First-principles data

K2TaNbO6 (I4mm, #107), vanadium on the Nb site, site fraction 1/4; DFT (PBEsol); substitution energy: 1.96 eV